When ordered Na0.5Li0.5CuTe in P-3m1 is calculated with DFT-PBE, the a is 4.376 angstrom, the length of lattice vector c is 7.777 angstrom, the ρ is 5.307 g/cc and the average nearest-neighbor distance is 2.772 angstrom. When MgGeO3 in C2/m is calculated with rigid-ion Morse (force field), the bulk elastic modulus is 124 GPa. Measurements on MgGeO3 (ilmenite, R-3) find a bulk modulus of 195 GPa (powder, isothermal, diamond anvil cell XRD). We ran PBE+D3(BJ) on HfPdSe2Te2 in Pm and found that its E_form is -0.6 eV atom⁻¹. When the yttrium indium aluminum nitride YInAlN3 in P4mm is calculated with PET-OMat-S (machine-learned potential), the E_form is -0.7 eV atom⁻¹.